| formula | case | functional | remark | typical distance from Mo to the nearest Mo [Å] | typical distance from Mo to the nearest Ru [Å] | typical distance from Ru to the nearest Ru [Å] |
|---|---|---|---|---|---|---|
| amorphous Ru50Mo50 | melt-quenched | GGA-PBEsol | a learned potential made the glass | 2.62 | 2.53 | 2.57 |